Simulation summary

* CdZrTa2O8 in Cm: DFT (PBEsol) mean electron mass 1.06 electron masses